{"compound": "freestanding Hf0.5Zr0.5O2 membrane with (110) faces and 8 cation layers, derived from the monoclinic P21/c polymorph", "system": "Hf/Zr alternating plane by plane, after adsorption of 3 HF per side per 38 Å² cell", "method": "r2SCAN+rVV10", "remark": "not checked against measurements; sensitive to the arrangement of H", "mean bond length in cation layer 1 (counted from the face with the higher vacuum level) [Å]": 2.106, "mean bond length in cation layer 2 (counted from the face with the higher vacuum level) [Å]": 2.126, "mean bond length in cation layer 3 (counted from the face with the higher vacuum level) [Å]": 2.136, "mean bond length in cation layer 4 (counted from the face with the higher vacuum level) [Å]": 2.135, "mean bond length in cation layer 5 (counted from the face with the higher vacuum level) [Å]": 2.136, "mean bond length in cation layer 6 (counted from the face with the higher vacuum level) [Å]": 2.136}
{"compound": "a free-standing (001) film of 10 cation layers cut from rutile (P42/mnm) TiO2", "system": "2×2 cell, with 2 × (3 O replaced by 2 N) on each face per 84 Å² cell", "method": "r2SCAN+rVV10", "remark": "not checked against measurements", "mean bond length in cation layer 1 (counted from the face with the higher vacuum level) [Å]": 1.880, "mean bond length in cation layer 2 (counted from the face with the higher vacuum level) [Å]": 1.907, "mean bond length in cation layer 3 (counted from the face with the higher vacuum level) [Å]": 1.943, "mean bond length in cation layer 4 (counted from the face with the higher vacuum level) [Å]": 1.946, "mean bond length in cation layer 5 (counted from the face with the higher vacuum level) [Å]": 1.951, "mean bond length in cation layer 6 (counted from the face with the higher vacuum level) [Å]": 1.948}
{"compound": "isolated Al2O3(-201) slab of 6 cation layers built from the θ phase (C2/m)", "system": "indices based on a 11.8 × 2.9 × 5.6 Å unit cell, 2×1 supercell, coverage of 2 H2O per 41 Å² on each side", "method": "r2SCAN+rVV10", "remark": "not checked against measurements", "mean bond length in cation layer 1 (counted from the surface, mean of both faces) [Å]": 1.845, "mean bond length in cation layer 2 (counted from the surface, mean of both faces) [Å]": 1.843, "mean bond length in cation layer 3 (counted from the surface, mean of both faces) [Å]": 1.852}
{"compound": "a free-standing (110) film of 4 cation layers cut from rutile (P42/mnm) GeO2", "system": "2×1 cell, with 1 × (O added as a peroxide) on each face per 36 Å² cell", "method": "r2SCAN+rVV10", "remark": "not checked against measurements", "mean bond length in cation layer 1 (counted from the surface, mean of both faces) [Å]": 1.897, "mean bond length in cation layer 2 (counted from the surface, mean of both faces) [Å]": 1.890}